DFT results

Cd2SnSiAs4 in I-4 / Boltzmann equation in r2SCAN / Wigner coherence term as a fraction of the total lattice thermal conductivity at 300 K (r2SCAN, Boltzmann transport) 1.16 % / maximum-to-minimum directional phonon thermal conductivity ratio at 300 K from the r²SCAN functional 1.09 / κ_lat along the lowest-conductivity axis (T = 300 K, r²SCAN) 5.86 W/m·K / mean relative phonon linewidth at 300 K (r2SCAN) 1.2 % / isotropic average of the lattice thermal conductivity tensor at 300 K (Boltzmann transport, r2SCAN meta-GGA) 6.20 W/m·K
BaCaSn in Pnma / Boltzmann equation in r2SCAN / Wigner coherence term as a fraction of the total lattice thermal conductivity at 300 K (r2SCAN, Boltzmann transport) 4.59 % / ratio of κL in the most conductive direction to that in the least conductive at 300 K (Boltzmann transport, r²SCAN) 1.19 / minimum principal component of κph(300 K) from the BTE at the r²SCAN level 1.50 W/m·K / mean ratio of phonon line width to phonon frequency at 300 K (DFT-BTE, r2SCAN) 1.39 % / directionally averaged lattice contribution to the thermal conductivity at 300 K (DFT, r2SCAN) 1.6 W/m·K
Zn₃BeO₄ in I4̄2m / Boltzmann equation in r2SCAN / Wigner coherence term as a fraction of the total lattice thermal conductivity at 300 K (r2SCAN, Boltzmann transport) 0.90 % / ratio of κL in the most conductive direction to that in the least conductive at 300 K (Boltzmann transport, r²SCAN) 1.10 / minimum principal component of κph(300 K) from the BTE at the r²SCAN level 21.60 W/m·K / mean ratio of phonon line width to phonon frequency at 300 K (DFT-BTE, r2SCAN) 0.90 % / directionally averaged lattice contribution to the thermal conductivity at 300 K (DFT, r2SCAN) 23.0 W/m·K
LaTiSbO6 in P312 / Boltzmann equation in r2SCAN / Wigner coherence term as a fraction of the total lattice thermal conductivity at 300 K (r2SCAN, Boltzmann transport) 4.90 % / ratio of κL in the most conductive direction to that in the least conductive at 300 K (Boltzmann transport, r²SCAN) 1.24 / minimum principal component of κph(300 K) from the BTE at the r²SCAN level 4.28 W/m·K / mean ratio of phonon line width to phonon frequency at 300 K (DFT-BTE, r2SCAN) 2.02 % / directionally averaged lattice contribution to the thermal conductivity at 300 K (DFT, r2SCAN) 4.96 W/m·K
GdAgTe₂ in P4̄2₁m / Boltzmann equation in r2SCAN / Wigner coherence term as a fraction of the total lattice thermal conductivity at 300 K (r2SCAN, Boltzmann transport) 15.82 % / mean ratio of phonon line width to phonon frequency at 300 K (DFT-BTE, r2SCAN) 5.96 %
MgZnTe2 in P-4m2 / Boltzmann equation in r2SCAN+rVV10 / Wigner coherence term as a fraction of the total lattice thermal conductivity at 300 K (r2SCAN, Boltzmann transport) 0.00 % / ratio of κL in the most conductive direction to that in the least conductive at 300 K (Boltzmann transport, r²SCAN) 1.16 / minimum principal component of κph(300 K) from the BTE at the r²SCAN level 10.71 W/m·K / mean ratio of phonon line width to phonon frequency at 300 K (DFT-BTE, r2SCAN) 0.90 % / isotropic average of the lattice thermal conductivity tensor at 300 K (Boltzmann transport, r2SCAN meta-GGA) 11.86 W/m·K
ordered MgTe₀.₅Se₀.₅ in R3m / Boltzmann equation in r2SCAN / Wigner coherence term as a fraction of the total lattice thermal conductivity at 300 K (r2SCAN, Boltzmann transport) 0.45 % / ratio of κL in the most conductive direction to that in the least conductive at 300 K (Boltzmann transport, r²SCAN) 1.25 / minimum principal component of κph(300 K) from the BTE at the r²SCAN level 11.32 W/m·K / mean relative phonon linewidth at 300 K (r2SCAN) 0.8 % / isotropic average of the lattice thermal conductivity tensor at 300 K (Boltzmann transport, r2SCAN meta-GGA) 13.19 W/m·K
ordered Ga₀.₅Al₀.₅Sb in P4̄m2 / Boltzmann equation in r2SCAN+rVV10 / Wigner coherence term as a fraction of the total lattice thermal conductivity at 300 K (r2SCAN, Boltzmann transport) 0.00 % / ratio of κL in the most conductive direction to that in the least conductive at 300 K (Boltzmann transport, r²SCAN) 1.11 / minimum principal component of κph(300 K) from the BTE at the r²SCAN level 38.91 W/m·K / mean ratio of phonon line width to phonon frequency at 300 K (DFT-BTE, r2SCAN) 0.40 % / isotropic average of the lattice thermal conductivity tensor at 300 K (Boltzmann transport, r2SCAN meta-GGA) 41.86 W/m·K
In2S3 in R-3c / Boltzmann equation in r2SCAN / Wigner coherence term as a fraction of the total lattice thermal conductivity at 300 K (r2SCAN, Boltzmann transport) 6.08 % / ratio of κL in the most conductive direction to that in the least conductive at 300 K (Boltzmann transport, r²SCAN) 1.27 / minimum principal component of κph(300 K) from the BTE at the r²SCAN level 3.50 W/m·K / mean ratio of phonon line width to phonon frequency at 300 K (DFT-BTE, r2SCAN) 2.98 % / isotropic average of the lattice thermal conductivity tensor at 300 K (Boltzmann transport, r2SCAN meta-GGA) 3.82 W/m·K
wurtzite-derived Mg₂PN₃ / Boltzmann equation in r2SCAN / Wigner coherence term as a fraction of the total lattice thermal conductivity at 300 K (r2SCAN, Boltzmann transport) 1.50 % / ratio of κL in the most conductive direction to that in the least conductive at 300 K (Boltzmann transport, r²SCAN) 1.38 / κ_lat along the lowest-conductivity axis (T = 300 K, r²SCAN) 22.2 W/m·K / mean ratio of phonon line width to phonon frequency at 300 K (DFT-BTE, r2SCAN) 0.90 % / isotropic average of the lattice thermal conductivity tensor at 300 K (Boltzmann transport, r2SCAN meta-GGA) 26.99 W/m·K
Cu₂ZnGeTe₂S₂ in C2 / Boltzmann equation in r2SCAN+rVV10 / Wigner coherence term as a fraction of the total lattice thermal conductivity at 300 K (r2SCAN, Boltzmann transport) 1.18 % / ratio of κL in the most conductive direction to that in the least conductive at 300 K (Boltzmann transport, r²SCAN) 1.04 / minimum principal component of κph(300 K) from the BTE at the r²SCAN level 6.51 W/m·K / mean phonon Γ/ω (r2SCAN+vdW, 300 K) 1.8 % / isotropic average of the lattice thermal conductivity tensor at 300 K (Boltzmann transport, r2SCAN meta-GGA) 6.68 W/m·K
LiNbO2 in P63/mmc / Boltzmann equation in r2SCAN / Wigner coherence term as a fraction of the total lattice thermal conductivity at 300 K (r2SCAN, Boltzmann transport) 0.75 % / ratio of κL in the most conductive direction to that in the least conductive at 300 K (Boltzmann transport, r²SCAN) 5.21 / minimum principal component of κph(300 K) from the BTE at the r²SCAN level 5.34 W/m·K / mean ratio of phonon line width to phonon frequency at 300 K (DFT-BTE, r2SCAN) 1.54 % / directionally averaged lattice contribution to the thermal conductivity at 300 K (DFT, r2SCAN) 20.3 W/m·K